4H-carborundum [P6₃mc], Irᵢ, 4H polytype, charge 0, spin 1/2, about C1 symmetry, nucleus: C with 3 Si at 1.77 to 2.08 Å and 1 Ir at 1.93 Å, with the most spin by HSE06 => isotropic ¹³C hyperfine coupling constant 47.0 MHz, dipolar ¹³C hyperfine coupling constant T (A∥ = a_iso + 2T) 33.9 MHz, spin-up minus spin-down electron count in the atom's Voronoi cell 0.363 electrons, integrated s spin density inside the atomic PAW sphere 0.013 electrons, site-projected net spin of p character (PAW sphere) 0.185 electrons
diamond (carbon), Sc_C, charge 0, spin 1/2, about Cs symmetry, nucleus: C with 4 C at 1.51 to 1.55 Å, 2.2 Å from the atom with the most spin, mean of 2 alike by r2SCAN on HSE06 geometries (remark: in a test radical the isotropic part was over 25% off the all-electron value) => isotropic ¹³C hyperfine coupling constant 12.2 MHz, dipolar ¹³C hyperfine coupling constant T (A∥ = a_iso + 2T) 2.24 MHz